Calculated properties

crystal; symmetry; case; functional; remark; result
β-trisilicon tetranitride; P63/m; C incorporated on the Si sublattice neighboring C incorporated on the Si sublattice, total spin moment of 1 μB in the -1 charge state and 0 μB in the -2 charge state, with a metastable structure in the -1 charge state; HSE; "one charge is never the lowest (negative U); such values missed their lab check"; PL band width W(0 K) for electron capture by the -1 state 0.67 eV
elementary step CCH2CHCCCHCHC* + O* → CCHCHCCCHCHC* + OH* on Ir(100); -; -; harmonic transition-state theory on RPBE//rev-vdW-DF2; a much lower path may exist; "log10 of the forward rate coefficient in s⁻¹ per surface site at 200 °C, for unit coverages of the reactants 2.5; log10 of the forward rate coefficient in s⁻¹ per surface site at 300 °C, for unit coverages of the reactants 4.4; log10 of the forward rate coefficient in s⁻¹ per surface site at 400 °C, for unit coverages of the reactants 5.8; log10(k_rev/s⁻¹) at 300 °C, per site at unit coverages 2.9"
oxygen interstitial in melt-quenched amorphous InGaZnO4 (3 K/ps); -; at a site where it rests at charge 0 as a peroxide ion, with O bonded to Ga at 2.01 Å, In at 2.19 Å, In at 2.30 Å, and O bonded to Zn at 1.96 Å, In at 2.42 Å; r²SCAN; "a learned potential made the glass; not checked against measurements, and a related check on crystals missed; a single hole may be bound too weakly; one site in one model"; effective correlation energy U -0.04 eV
H interstitial near the HfSiO4–Si(001) interface; -; 0.1 Å into the Si from interface 1, the upper (001) face of Si against HfSiO4, bonded to 1 O at charge +1, bonded to 1 Si at charge -1; r²SCAN; "one site in one model; includes a wider rearrangement of the stack; not converged with the cell's size; its depth differs with its charge; the same calculation in HSE06 missed its lab check"; E(+1/-1) − E_V, with E_V of Si 0.75 eV